With PBEsol ΔSCF on r²SCAN geometries, we obtain for silicon-site arsenic complexed with interstitial oxygen in low quartz (SiO2) (charge +1, atom: As with 4 O at 1.67 to 1.73 Å, part of the defect) (remark: such values missed their lab check) an As 3d binding energy minus that of arsenic substituting for silicon in charge state +1 of -0.13 eV.
Calculations on an isolated pair of neutral C and Cd atoms (lowest electronic state found, head-on collision, by centre-of-mass energy) with scalar-relativistic MP2 (remark: not checked against measurements) yield a r_min at 1 eV of 1.711 Å, a r_min at 3 eV of 1.540 Å, a r_min at 10 eV of 1.330 Å, a r_min at 30 eV of 1.089 Å, a r_min at 100 eV of 0.830 Å and a r_min at 300 eV of 0.625 Å.
With PBEsol + dilute-defect thermodynamics, we obtain for IrSi (Pnma) (0.2 at.% excess Si) (remark: the same calculation in r2SCAN missed its lab check on diffusion in compounds; the perfect crystal would probably distort at 0 K; a lower path may exist; the crystal distorts easily, so it may depend on the cell; may not be converged with the cell's size) an Ea,eff(Si_i, ∥a, 300 °C), formation plus migration of 2.72 eV.
With harmonic transition-state theory on optB88-vdW//rev-vdW-DF2, we obtain for the reaction AlH3Cl* → AlH3* + Cl* on Cu(111) (remark: the same calculation in rev-vdW-DF2 missed its lab check on barriers) a log10 of the rate constant of the forward reaction in s⁻¹ at 200 °C of 6.9, a log10 of the rate constant of the forward reaction in s⁻¹ at 300 °C of 8.0, a log10 of the rate constant of the forward reaction in s⁻¹ at 400 °C of 8.7 and a log₁₀(k_−1/s⁻¹), reverse step, per site with θ = 1 for each reacting adsorbate, T = 300 °C of 11.7.